r2SCAN+rVV10 run on GaN (wurtzite), Mg content 16.7% and Hf content 16.7% of cation sites, (0001) growth plane, -2% biaxial strain, one quasi-random Ga32Mg8Hf8N48 simulation cell, free of domain walls (remark: this method missed its lab check) finished: out-of-plane d33,f of a substrate-clamped film = 3.57 pm/V
r2SCAN with spin–orbit coupling run on Cu2Cd Laves phase (P63/mmc) (remark: not checked against measurements) finished: Sharvin conductance per unit area through the (0001) plane = 0.697 ×10¹⁵ S/m², Sharvin conductance per unit area through the (10-10) plane = 0.800 ×10¹⁵ S/m², Sharvin conductance per unit area through the (11-20) plane = 0.827 ×10¹⁵ S/m², Sharvin conductance per unit area through the (10-11) plane = 0.789 ×10¹⁵ S/m², average Sharvin conductance per unit area over all plane orientations = 0.787 ×10¹⁵ S/m²
r²SCAN run on amorphous oxide of In and Zn in the atomic ratio 1:3, O atom (bonded to 4 Zn; 3.73 Å from the defect) at an O vacancy holding one H (charge +1; as H on metal; the missing O was bonded to 2 In and 2 Zn; nearest metals In at 2.1 Å, Zn at 2.2 Å, In at 2.5 Å, Zn at 2.7 Å and Zn at 2.7 Å) (remark: not checked against measurements; a learned potential made the glass; without the cell's charged background, about 0.2 eV higher per unit of positive charge; with the core hole its sign may differ) finished: O 1s binding energy shift without final-state effects, relative to the O average in the defect-free film = -0.28 eV, defect-induced initial-state shift in the O 1s binding energy of the same atom = -0.12 eV
HSE06 run on 4H-carborundum, defect pair of N replacing C and a F interstitial, 4H polytype, charge +1, spin 1/2, on the quasi-cubic site of C, about Cs symmetry, nucleus: C with 4 Si at 1.87 to 1.89 Å, 4.31 Å from the atom with the most spin (remark: this charge is never the stable one) finished: carbon-13 contact hyperfine coupling = 3.96 MHz, axial component b of the carbon-13 hyperfine tensor (A∥ = a + 2b) = 0.53 MHz, site spin magnetisation (Voronoi-cell integration) = 0.004 electrons, atomic s spin population ρs (PAW sphere) = 0.001 electrons, l = 1 component of the spin population in the atom's PAW sphere = 0.002 electrons
r2SCAN-D4/SMD//B3LYP-D4 run on aqueous cleavage of the Zn-O bond of Zn(OH)(H2O)2-OZn(OH)(H2O)2 (a cluster model of an oxide of In, Ga, Zn or Sn, such as IGZO or ITO) by acid hydrolysis with H3O⁺, 3 more waters included explicitly, 1 mol dm⁻³ etchant, proceeds by hydrolysis (remark: this method missed its lab check; the change with temperature is unreliable; a structure keeps a stray imaginary mode; the metal has fewer neighbors than in many solids, so may react far more easily than its film; the metal may hold too few waters; ωB97M-V's barriers on metals are below measured ones; forms with a further bridge, which can be much lower, were left out) finished: log10 of the pseudo-first-order Eyring rate constant per bond in s⁻¹ at 80 °C and 1 mol/L etchant = 9.3, log10 of the pseudo-first-order Eyring rate constant per bond in s⁻¹ at 160 °C and 1 mol/L etchant = 9.9
r2SCAN ΔSCF on r2SCAN+rVV10 geometries run on gaseous bis(tert-butylimido)bis(dimethylamido)molybdenum (Mo(NtBu)2(NMe2)2), N atom (bonded to 2 C and Mo; one of 2 alike), isolated gas-phase molecule (remark: its lab check passed, but lacked some of these elements) finished: N 1s binding energy (referenced to the vacuum level, calibrated to one measured line) = 403.06 eV, shift in N 1s core ionisation energy relative to nitrogen attached to 3 H in NH3 gas = -2.46 eV, initial-state component of the N 1s binding energy shift with respect to N coordinated by 3 H atoms in gaseous NH3 = 0.16 eV, final-state relaxation contribution to the N 1s chemical shift from nitrogen bonded to 3 hydrogen atoms in the free NH3 molecule = -2.62 eV
LAK on r2SCAN geometries run on amorphous In-Ga-Zn oxide (In:Ga:Zn = 2:1:1), Zn atom (bonded to 5 O at 1.85 to 2.49 Å), defect-free, quenched sample 7 (remark: such values missed their lab check; a learned potential made the glass) finished: nuclear quadrupole coupling constant C_Q of ⁶⁷Zn = -36.4 MHz
HSE06 on r2SCAN geometries run on amorphous oxide of In and Zn in the atomic ratio 1:5, O atom (bonded to 1 In and 3 Zn; 3.99 Å from the defect) at an O vacancy holding one H (charge -1; as H on metal; the missing O was bonded to 4 Zn; nearest metals Zn at 1.8 Å, Zn at 1.9 Å, Zn at 2.2 Å, Zn at 2.8 Å and Zn at 3.4 Å) (remark: such values missed their lab check; a learned potential made the glass; it may ionize in a larger cell; metals trap two of the electrons, and in HSE06 such forms are almost never as stable as charge +1; the sign means little, as η is near 1) finished: ¹⁷O NMR quadrupolar coupling parameter C_Q = 2.52 MHz